## Ir2CdGa (space group P4/mmm)
optB86b-vdW results
ΔHf: -0.13 eV/atom

## tetragonal ZrTa3Nb4 (space group P4/mmm)
PET-OMat-S (machine-learned potential) results
ΔHf: 0.04 eV/atom

## cubic MgZrIrTl (space group F-43m)
PET-MAD-S 1.6 (machine-learned potential) results
ΔHf: -0.23 eV/atom

## trigonal CaZn5P4 (space group P-3m1)
HSE06 hybrid DFT results
ΔHf: -0.47 eV/atom

## rhombohedral Sr2AuP (space group R3m)
PET-OMAD-S (machine-learned potential) results
ΔHf: -0.82 eV/atom

## LiPt2Au9 (space group P-3m1)
TM results
ΔHf: -0.08 eV/atom

## tetragonal ZrRu2Si2 (space group I4/mmm)
PET-OMat-S (machine-learned potential) results
ΔHf: -0.77 eV/atom

## rhombohedral Mg5S2SeTe2 (space group R3m)
HSE06 hybrid DFT results
ΔHf: -1.28 eV/atom

## CsRb2Au3P2 (space group R-3m)
HSE06 hybrid DFT results
remark: doubtful: it includes the strain energy of another functional's geometry
ΔHf: -0.53 eV/atom

## trigonal Hf2Ru3Sn (space group P-3m1)
RPA@r2SCAN results
ΔHf: -0.75 eV/atom

## HfTiSi (space group P4/nmm)
DFT-LDA results
ΔHf: -0.79 eV/atom

## tetragonal Ir10NiAg (space group I4/mmm)
DFT (PBEsol) results
ΔHf: 0.12 eV/atom